1. α-cristobalite SiO₂(101) with a single-silanol density of 4.9 nm⁻², reaction Y-O-H* + Zr(NMe2)4 → Y-O-Zr(NMe2)3* + HNMe2 (next cycle's ligand exchange; following O-H* + YCp3 → O-Y(C5H5)2* + CpH and then O-Y(C5H5)2* + H2O → O-Y(C5H5)(OH)* + CpH and then O-Y(C5H5)(OH)* + H2O → O-Y(OH)2* + CpH; the grafted Y is bonded to three O and one OH of the surface), simulation cell of area 1.63 nm²: HSE06-D3(BJ)//r2SCAN+rVV10 (remark: not checked against measurements; a surface group had already gained or lost an atom, unlike in the equation; the starting fragment isn't quite the equation's) reactant adsorption energy (negative if bound) -1.89 eV, net energy change from isolated reactants to isolated products -1.41 eV, reaction energy from isolated reactants to adsorbed products (before desorption) -2.31 eV, ΔE_des (gaseous product) 0.90 eV
2. monoclinic HfO₂ (space group P2₁/c, no. 14), pair made of W incorporated on the Hf sublattice and Si incorporated on the Hf sublattice, charge 0, spin 1, about C1 symmetry, nucleus: W with 7 O at 2.03 to 2.36 Å, part of the defect and with the most spin: PBEsol on HSE06 geometries (remark: transition-metal guests' couplings missed their lab check; the orbital term is left out, and may be large; the isotropic part lacks core polarization) b(¹⁸³W) (hyperfine tensor with A∥ = a + 2b) 13.1 MHz
3. clean Si(100) surface with the p(2×2) buckled-dimer reconstruction, one impact of a neutral 25 eV Ar atom, polar angle 75° from the surface normal, flight line 1.56 Å from Si at the top and 1.55 Å from Si 0.7 Å down from the top, slab temperature 0 K, depth = distance below the highest host atom, negative if above: r2SCAN molecular dynamics (remark: one trajectory, not a mean) increase in potential energy at t = 36.7 fs 0.39 eV, increase in potential energy at t = 42.7 fs 1.41 eV, increase in potential energy at t = 52.7 fs 2.98 eV, increase in potential energy at t = 74.8 fs 0.88 eV, increase in potential energy at t = 108.2 fs 3.40 eV, increase in potential energy at t = 141.3 fs 2.38 eV
4. a-Mo₃₆Si₂₄C₄₀, structure obtained by quenching the liquid: r2SCAN on PBEsol geometries (remark: some light atoms bonded to each other; a learned potential made the glass) Mo share of the Fermi-level PDOS (approx.) 85 %, Si share of the Fermi-level PDOS (approx.) 5 %, C share of the Fermi-level PDOS (approx.) 10 %
5. diffusion of germanium in bulk iridium: PBEsol (remark: the same calculation in r2SCAN missed its lab check) migration energy of the substitutional germanium–iridium vacancy complex 2.32 eV
6. wurtzite AlN (space group P63mc), Ti on Al's site next to Zn on Al's site, charge -1, spin 1/2, about Cs symmetry, nucleus: N with 2 Al at 1.84 Å, 1 Ti at 1.90 Å and 1 Zn at 2.05 Å, 1.9 Å from the atom with the most spin: HSE06 isotropic ¹⁴N hfcc -3.64 MHz, ¹⁴N anisotropic hyperfine constant b (A∥ = a + 2b) -0.42 MHz, ¹⁴N NQCC -1.23 MHz, EFG asymmetry (Vxx − Vyy)/Vzz 0.84, N↑ − N↓ in the atom's Voronoi cell -0.009 electrons, s-orbital spin population in the atom's PAW sphere -0.002 electrons
7. GaInO₄Zn (space group P2/m, no. 10), pair made of a missing O atom and a missing O atom, Ga and Zn ordered in rows, charge +1, spin 1/2, on the O site with 3 In and 1 Zn at a mean 2.12 Å and the O site with 3 In and 1 Zn at a mean 2.12 Å, about C2h symmetry, nucleus: In with 5 O at 2.12 to 2.20 Å, with the most spin, mean of 2 alike: PBEsol on HSE06 geometries (remark: this charge is never the stable one) quadrupolar coupling constant CQ of ¹¹⁵In 160 MHz, N↑ − N↓ in the atom's Voronoi cell 0.095 electrons
8. HfN (space group Fm-3m, no. 225), Be incorporated on the Hf sublattice: PBEsol on r2SCAN geometries (remark: not checked against measurements) heat of solution of beryllium (references: bulk Be and bulk Hf) 2.69 eV
9. antiferrodistortive O₃SrTi, Re incorporated on the Ti sublattice, charge +2, spin 1/2, about C1 symmetry, nucleus: Sr with 12 O at 2.64 to 2.94 Å, 3.43 Å from the atom with the most spin: DD-PBE0 on HSE06 geometries (remark: some of the distortion may be the host's own) ⁸⁷Sr quadrupolar coupling constant CQ 9.12 MHz, N↑ − N↓ in the atom's Voronoi cell 0.001 electrons
10. zb-GaN:Sr,Hf with Sr on 8.33% and Hf on 8.33% of cation sites, fully relaxed, single Ga₄₀Sr₄Hf₄N₄₈ SQS: HSE06 on r2SCAN+rVV10 geometries (remark: this method missed its lab check) calculated Eg (counting any defect levels) 2.50 eV
11. monoclinic O₂Zr (space group P2₁/c, no. 14), pair made of Ta incorporated on the Zr sublattice and Sc incorporated on the Zr sublattice, charge +1, spin 1/2, about C1 symmetry, nucleus: Sc with 7 O at 2.06 to 2.27 Å, part of the defect, 2.14 Å from the atom with the most spin: DD-PBE0 on HSE06 geometries (remark: transition-metal guests' couplings missed their lab check) a_iso(⁴⁵Sc) -13.1 MHz, (A∥ − a_iso)/2 for the ⁴⁵Sc nucleus 0.40 MHz